r2SCAN with HSE06 band edges run on CuAu-ordered GaAlAs2 (P-4m2), Ru on Al's site, an ordered alloy (remark: a charge may not be stable) finished: lowest thermodynamically stable charge state = -2 e
r2SCAN+rVV10 run on monoclinic HfO2(-111) fluorinated to 18.3 F atoms/nm², surface O atom (bonded to 2 Hf; 3.5 Å below the adsorbate-free surface's top heavy atom) beside reacted InMe3 (split into C2H6In (on F) and CH3 (on Hf)), coverage 0.76 per nm² (remark: the surface is metastable, as it has a lower form; other products may be lower) finished: shortest O–Hf bond length = 1.90 angstrom, longest O–Hf bond = 1.97 angstrom
rev-vdW-DF2 run on an adlayer of SiF on Ir(111), 1.03 nm² cell finished: coverage-dependent average formation energy per adsorbate, θ = 1.0 nm⁻², relative to HF, SiH4 and H2 in the gas phase = -3.32 eV, coverage-dependent average formation energy per adsorbate, θ = 3.9 nm⁻², relative to HF, SiH4 and H2 in the gas phase = -3.23 eV, coverage-dependent average formation energy per adsorbate, θ = 5.8 nm⁻², relative to HF, SiH4 and H2 in the gas phase = -3.15 eV, coverage-dependent average formation energy per adsorbate, θ = 7.8 nm⁻², relative to HF, SiH4 and H2 in the gas phase = -3.00 eV, coverage-dependent average formation energy per adsorbate, θ = 9.7 nm⁻², relative to HF, SiH4 and H2 in the gas phase = -2.80 eV, coverage-dependent average formation energy per adsorbate, θ = 10.7 nm⁻², relative to HF, SiH4 and H2 in the gas phase = -2.63 eV
r2SCAN+rVV10//rev-vdW-DF2 run on conversion of Al(CH3)* + H* to Al* + CH4* over the molybdenum (321) surface (remark: the same calculation in rev-vdW-DF2 missed its lab check; a lower path, on which other bonds change too, may exist) finished: activation barrier with respect to the separately adsorbed reactants = 2.01 eV
GGA-PBEsol run on HfO2 with the monoclinic P21/c structure, Al acceptors on 12.5% of the cation sublattice, O-site vacancies (3.12%) providing charge compensation, stress-free, one quasi-random Hf28Al4O62 cell (remark: not checked against measurements) finished: pseudocubic lattice parameter, shortest axis = 5.029 angstrom, intermediate pseudocubic lattice constant = 5.142 angstrom, maximum pseudocubic lattice parameter = 5.214 angstrom
r2SCAN-D4/SMD//B3LYP-D4 run on aqueous SiH(GeH3)2-GeH3 + F⁻ reaction (Si–Ge cleavage, SiGe cluster model), 3 further explicit waters, etchant at 1 mol/L, associative path (remark: this method missed its lab check) finished: Gibbs free energy of the reactant complex relative to the separated reactants at 25 °C = 36.1 kJ mol⁻¹, G(TS1) − G(separated reactants) for Si–F formation at 25 °C = 71.3 kJ mol⁻¹, ΔG of the first intermediate (adduct) vs. separated reactants at 25 °C = 53.1 kJ mol⁻¹, free energy of intermediate 2, with the bond cleaved and a new group on the centre, relative to the isolated reactants at 25 °C = 80.7 kJ mol⁻¹, relative Gibbs energy of TS3 at 25 °C (Si-O bond formation and H transfer, separated reactants = 0) = 89.1 kJ mol⁻¹, G_rel of the product complex (25 °C, reference: infinitely separated reactants) = 6.6 kJ mol⁻¹
ωB97X-D3(BJ) run on gaseous RhO, name: rhodium monoxide finished: Hirshfeld atomic charge of Rh = 0.33 e, Hirshfeld atomic charge of O = -0.33 e, spin population (Hirshfeld) of the rhodium atom = 2.07, spin population (Hirshfeld) of the oxygen atom = 0.93
r2SCAN-D4//ωB97X-D3(BJ) run on gas-phase dissociative electron attachment e⁻ + TiF3(NMe2) → TiF3 + NMe2⁻ (remark: not checked against measurements) finished: thermochemical onset at 0 K = 2.87 eV
r²SCAN run on wurtzite aluminum nitride (P63mc, no. 186), C-for-N substitution paired with a Ti-for-Al substitution (C_N–Ti_Al), in its lowest form at each charge (remark: not checked against measurements) finished: relaxation volume ΔV_rel of the +1 charge state, Fermi energy at the valence band edge = 6.1 Å³, relaxation volume in charge state +1 with the Fermi level at the conduction band minimum = 12.8 Å³, ∂E^f/∂ε_biax, (001) plane, tensile ε > 0, q = +1, EF = VBM = -120 meV/%, strain coefficient of the formation energy for uniaxial stress along [100], tension positive, charge state q = +1, EF = VBM = -43 meV/%
transition-state theory on r2SCAN+rVV10 run on clean (110) facet of W, reaction Mo(C6H6)2 → C12H11Mo* + H* (by C-H scission) at a full inhibitor layer of acetylacetone (enol) (bound by Hacac → C5H7O2* + ½ H2; 2.7 per nm²), 1.48 nm² cell, gas at 10 Pa (remark: not checked against measurements; a structure isn't fully relaxed; assumes that the H is carried off; from a constrained structure, not a true saddle; the top may be a constrained point on the way into the layer; with estimated vibrations) finished: log₁₀ of the net reaction rate per surface site (s⁻¹) at 150 °C, side reactions ignored = -30.9, log₁₀ of the net reaction rate per surface site (s⁻¹) at 250 °C, side reactions ignored = -25.3, log₁₀ of the net reaction rate per surface site (s⁻¹) at 350 °C, side reactions ignored = -21.5
DD-PBE0 on r2SCAN geometries run on single Ca impurity atom in a bond-switched amorphous SiO2 network at ordinary density, mean over cells' lowest sites (remark: not checked against measurements; the glass is a bond-switching model) finished: (+2/0) CTL above the VBM = 6.73 eV
DLPNO-CCSD(T)/CBS//B3LYP-D4 plus ωB97M-V/SMD solvation run on HF attack on a Si(OSiH3)F2-OSiH3 cluster representing SiO2 with Si–O bond rupture in aqueous medium, 3 further explicit waters, etchant at 1 mol/L, associative path (remark: this method missed its lab check; the change with temperature is unreliable) finished: log10 k (Eyring, per bond, k in s⁻¹, 80 °C, 1 M etchant) = 3.5
transition-state theory on r2SCAN+rVV10 run on amorphous SiO2 with 4.1 OH per nm², reaction O-H* + CoCp2 → O-Co(C5H5)* + CpH (CoCp2 = bis(cyclopentadienyl)cobalt) at a full inhibitor layer of (dimethylamino)trimethylsilane (bound by SiMe3(NMe2) + H* → SiC3H9* + C2H7N; 2.8 per nm²), 1.45 nm² cell, gas at 10 Pa (remark: not checked against measurements; a higher saddle may lie on the way; from a constrained structure, not a true saddle; one patch of a glass that a learned potential made; the slab has a lower form; with estimated vibrations) finished: Arrhenius activation energy of the reaction from the adsorbed state at 250 °C = 2.84 eV, log10 of the first-order pre-exponential factor for reaction of the adsorbed species in s⁻¹ at 250 °C = 11.2, log10(k/s⁻¹) from the adsorbed state at 250 °C = -16.1, log10 of the reactive sticking coefficient at 250 °C = -28.4
r2SCAN with semicore states run on non-crystalline In-Ga oxide of metal composition In:Ga = 1:1, O atom (bonded to 3 In and 1 Ga at 1.84 to 2.30 Å), defect-free, quenched sample 1 (remark: such values missed their lab check; a learned potential made the glass) finished: ¹⁷O quadrupolar coupling constant C_Q = -2.97 MHz
ωB97X-D3(BJ) run on gaseous SnF3⁻, singlet, anion of: tin trifluoride finished: Sn–F interatomic distance (central atom to ligand) = 2.000 angstrom, angle F-Sn-F = 95 °
transition-state theory on PBE0-D3(BJ) run on gas-phase reaction SiH3(iBu) → SiH4 + Me2C=CH2 (remark: not checked against measurements) finished: log10 of the high-pressure-limit unimolecular rate constant k∞ in s⁻¹ at 200 °C = -19.2, log10 of the high-pressure-limit unimolecular rate constant k∞ in s⁻¹ at 300 °C = -13.6, log10 of the high-pressure-limit unimolecular rate constant k∞ in s⁻¹ at 400 °C = -9.7
ωB97M-V//ωB97X-D3(BJ) run on I loss from MgI(OH)⁺ to give Mg(OH)⁺ in the gas phase (remark: not checked against measurements) finished: 0 K dissociation energy = 1.34 eV
RPBE//r2SCAN+rVV10 run on initially bare Si0.5Ge0.5(100), with buckled dimers (p(2×2)), after adsorbing 8.2 F per nm², reaction F(g) → F(surface), 1.23 nm² cell (remark: r2SCAN+rVV10 missed its lab check on metals; a rebuilt layer, which a real surface needn't reach; one random arrangement of the alloy) finished: mean differential reaction energy over the range from zero to this coverage = -5.02 eV
HSE06 run on A-type lanthanum oxide, B-for-O substitution (B_O), on the 1a site with 6 La + 6 O neighbours at a mean 2.94 Å, with the pure elements as reservoirs (remark: not checked against measurements) finished: E_f(q = +3, EF = E_VBM) = -2.50 eV, E_f(q = +1, EF = E_VBM) = 4.59 eV, E_f(q = -1, EF = E_VBM) = 12.19 eV, E_f(q = -2, EF = E_VBM) = 16.41 eV, E_f(q = -3, EF = E_VBM) = 21.10 eV
r2SCAN + Boltzmann transport with a constant mean free path run on Ta2Be (I4/mcm, no. 140), r2SCAN structure (remark: this method missed its lab check) finished: ordinary Hall coefficient R0 at 295 K in a weak field parallel to a (negative for electron-like carriers) = 1.76 ×10⁻¹⁰ m³/C, low-field ordinary Hall coefficient RH at 295 K for B ∥ c = 5.04 ×10⁻¹⁰ m³/C, ordinary ⟨RH⟩ (295 K, B → 0, orientation average) = 2.85 ×10⁻¹⁰ m³/C
scalar-relativistic r2SCAN run on neutral Co atom interacting with a neutral Tl atom in vacuum, lowest electronic state found, positive if the Tl end is positive finished: dipole moment at a separation of 1.4 Å = -0.53 D, dipole moment at a separation of 1.5 Å = -0.22 D, dipole moment at a separation of 1.6 Å = 0.75 D, dipole moment at a separation of 1.8 Å = 0.98 D, dipole moment at a separation of 2 Å = 0.76 D, dipole moment at a separation of 2.2 Å = 0.55 D
r2SCAN on r2SCAN+rVV10 geometries run on clean Si(100)-p(2×2) with buckled dimers, surface Si atom (bonded to 3 Si, and to Cl of the adsorbate; 0.3 Å below the adsorbate-free surface's top heavy atom) beside reacted BCl3 (split into BCl2 (on Si) and Cl (on Si)), coverage 0.85 per nm² (remark: other products may be lower) finished: Bader effective charge of silicon in the ground state = 0.67 e, Bader atomic charge q(Si) in the core-hole final state, hole charge counted = -0.50 e
HSE06-D3(BJ) on r2SCAN+rVV10 geometries run on complex of one H2 molecule with a free-standing hexagonal BN monolayer whose pore (one missing six-atom ring) is lined by 6 H atoms, one per rim atom (remark: r2SCAN+rVV10 missed its lab check on the few such cases measured) finished: physisorption binding energy Eb (negative for a bound state) = -0.046 eV
r2SCAN+rVV10 run on TiN(100) (clean surface), reaction RuCp2 → C10H9Ru* + H* (by C-H scission, on the surface's metal atoms; RuCp2 = bis(cyclopentadienyl)ruthenium) at a full inhibitor layer of acetic acid (bound by AcOH → C2H3O2* + ½ H2; 5.6 per nm²), less one molecule per cell,, 1.78 nm² cell (remark: not checked against measurements; from a constrained structure, not a true saddle) finished: ΔETS (vs. separated reactants) = 0.49 eV, barrier height measured from the adsorbed state = 1.61 eV, TS energy on the inhibited surface relative to that on the uninhibited surface, each at its best site = -0.25 eV